AgGa₅Se₈ in C2, monoclinic by DFT-r2SCAN => elastic constant (C46) -0.2 GPa
MgCo₂Sn₂ in Pmmn, orthorhombic by DFT-r2SCAN => elastic constant (C11) 170 GPa, elastic constant (C12) 35.4 GPa, elastic constant (C13) 61.3 GPa, elastic constant (C22) 161 GPa, elastic constant (C23) 30.5 GPa, elastic constant (C33) 149 GPa
Sr₂NdSbO₆ in P2₁/c, monoclinic by DFT-r2SCAN => elastic constant (C11) 213 GPa, elastic constant (C12) 116 GPa, elastic constant (C13) 80.2 GPa, elastic constant (C22) 224 GPa, elastic constant (C23) 74.8 GPa, elastic constant (C33) 249 GPa
Sc₄AsTe₃ in Cmmm, orthorhombic by DFT-r2SCAN => elastic constant (C44) 29.6 GPa, elastic constant (C55) 68.5 GPa, elastic constant (C66) 31.1 GPa